DFT results

We ran DFT (PBEsol) on Hg replacing Al (Hg_Al) (next to 1 As and 3 P) in Al6P5As (C222, #21) (1 in 24) and found that its substitution energy is 2.3 eV.
When Ca5MgTe4S2 (C2/m, #12) is calculated with SG4, the orientationally averaged effective hole mass (harmonic average) is 0.337 m_0.
We ran PET-OMat-S (machine-learned potential) on CoAu2CuSn4 (P3m1, #156) and found that its mean atomic volume is 21 A^3/atom.
We ran DFT (PBEsol) on BaSrMgIn (F-43m, #216) and found that its elastic modulus C44 is 24.48 GPa, its Poisson's ratio from the Hill-averaged bulk and shear moduli is 0.246, its polycrystalline longitudinal sound velocity is 3.197 km s⁻¹, its polycrystalline transverse sound velocity is 1.855 km s⁻¹ and its Debye temperature (elastic) is 187.1 K.
We ran mBEEF on Hg replacing Na (Hg_Na) (site 1 of 2) in Na2LiIrCl6 (R3, #146) (1 in 8) and found that its total spin moment per cell is 1 Bohr magnetons and its largest atomic spin magnetic moment is 0.387 Bohr magnetons.
We ran r2SCAN meta-GGA on Sr2AgCu3Sb4 (P-4m2, #115) and found that its unit cell dimension a is 4.610 Å and its unit cell dimension c is 10.97 Å.
We ran r2SCAN+D3(BJ) on Hf2TiO6(0 0 1) (P42/mnm, #136) (4.7 Å film) and found that its ionization potential is 4.4 eV.
We ran DFT-LDA on FeCo4Al3 (P4/mmm) and found that its density of electronic states g(E) within roughly 0.2 eV on either side of the Fermi level is 0.534 states/eV per atom, its spin polarization near the Fermi level is 0.89 % and its largest atomic spin magnetic moment is 2.779 Bohr magnetons.
When Cr substituting for W in WTi2SiC4 (P3m1) (1 in 4) is calculated with HSE06 hybrid DFT (remark: doubtful: the average over energy may be far from the value at the Fermi level itself, and can even change the other way), the density of electronic states g(E) within roughly 0.4 eV on either side of the Fermi level is 0.161 states/eV per atom and the spin polarization near the Fermi level is -21.19 %.
When In5NP4(11-20) (R3m, #160) (4.0 Å film) is calculated with r2SCAN meta-GGA, the ionization potential is 5.7 eV.
When Ta2WN3 (P3, #143) is calculated with r2SCAN meta-GGA, the density of electronic states g(E) within roughly 0.4 eV on either side of the Fermi level is 0.365 states/eV per atom.
We ran HSE06 hybrid DFT on the (010) surface of InAl4P2As3 (Cm) (8.0 Å film) and found that its theoretical smallest direct gap is 2.166 eV.
When Rh replacing Nb (Rh_Nb) in niobium monoxide (Pm-3m, #221) (1 in 12) is calculated with DFT (PBEsol), the density of electronic states g(E) within roughly 0.4 eV on either side of the Fermi level is 0.432 states/eV per atom, the spin polarization near the Fermi level is -4.04 %, the total spin moment per cell is 1.006 Bohr magnetons and the largest atomic spin magnetic moment is 0.738 Bohr magnetons.
We ran r2SCAN meta-GGA on Cd replacing Sb (Cd_Sb) (5-fold site) in Ca2Rh4InSb3 (C222, #21) (1 in 9) and found that its density of electronic states g(E) within roughly 0.4 eV on either side of the Fermi level is 0.544 states/eV per atom.
When TaMoN(1 1 0) (P4/nmm, #129) (8.7 Å film) is calculated with HSE12s (remark: doubtful: it includes the strain energy of another functional's geometry), the surface energy per unit area is 2.7 J m-2.
When a neutral Sr monovacancy (V_Sr) in SrHfP2 (R3m, #160) (28-atom cell, from the pure elements) is calculated with HSE06 hybrid DFT (remark: doubtful: it includes the strain energy of another functional's geometry), the energy of formation is 3.9 eV.
When ordered RbBe4As0.5P2.5 (P2/m, #10) is calculated with optB88-vdW (remark: doubtful: it includes the strain energy of another functional's geometry), the energy of mixing ΔE_mix (reference states: RbBe4P3 and RbBe4As3, both in space group R-3m) is 0.845 meV/atom.
We ran DFT (PBEsol) on Ag replacing Cu (Ag_Cu) in CuAl7 (P4/mmm, #123) (1 in 8) and found that its density of electronic states g(E) within roughly 0.4 eV on either side of the Fermi level is 0.369 states/eV per atom.
When a neutral Ga monovacancy (V_Ga) (site 2 of 2) in CrGa2AlO6 (R3, #146) (40-atom cell) is calculated with PBEsol+U, the total spin moment per cell is 8.999 Bohr magnetons and the largest atomic spin magnetic moment is 2.594 Bohr magnetons.
When the (010) surface of MnCr2WO8 (Cmmm) (9.6 Å film) is calculated with HSE06 hybrid DFT (remark: not the ground state; doubtful), the conduction band minimum below the vacuum level is 6.3 eV.
We ran DFT-LDA on V3Rh2Pt(1 1 0) (P4/mmm, #123) (7.6 Å film) and found that its density of electronic states g(E) within roughly 0.2 eV on either side of the Fermi level is 1.361 states/eV per atom.
When Pb3SnSe2Te2(0 1 0) (Cm, #8) (4.4 Å film) is calculated with r2SCAN+rVV10+SOC (remark: doubtful: it includes the strain energy of another functional's geometry), the surface energy per unit area is 0.3 J m-2.
When As substituting for S in Hg3STe2 (I-4m2) (1 in 5) is calculated with HSE06 hybrid DFT, the largest atomic spin magnetic moment is 0.223 Bohr magnetons.
We ran HSE06 hybrid DFT on Pd3Au3Ag (P63/m, #176) (remark: doubtful: it includes the strain energy of another functional's geometry) and found that its ΔHf is -0.1 eV per atom.
We ran PET-MAD-S 1.6 (machine-learned potential) on neutral interstitial C (C_i) in Y2Sc2Ge2N (I4/mmm, #139) (35-atom cell, from the pure elements) and found that its energy of formation is 1.5 eV.
We ran rev-vdW-DF2 on Ti3MoC4(11-20) (R-3m, #166) (6.1 Å film) and found that its electron work function is 4.0 eV.
When Y2Pd2Si (C2/m) is calculated with MS-B86bl, the density of electronic states g(E) within roughly 0.4 eV on either side of the Fermi level is 0.613 states/eV per atom.
When AgZnInTe3(0 1 0) (Cm, #8) (8.9 Å film) is calculated with HSE06 hybrid DFT, the conduction band minimum below the vacuum level is 3.6 eV.
We ran HSE12s on the (100) surface of LaAuAl (Imm2) (6.9 Å film) and found that its electron work function is 3.5 eV.
We ran N12 on the (100) surface of YCuBi2 (P4/nmm) (6.7 Å film) (remark: doubtful: it includes the strain energy of another functional's geometry) and found that its surface energy per unit area is 0.8 J m-2.
When CaPd2Ga3 (P6/mmm, #191) is calculated with HSE06 hybrid DFT, the density of electronic states g(E) within roughly 0.4 eV on either side of the Fermi level is 0.355 states/eV per atom.
We ran SevenNet-0 (machine-learned potential) on CaLaSe2 (P4/mmm) and found that its bulk modulus is 56 GPa.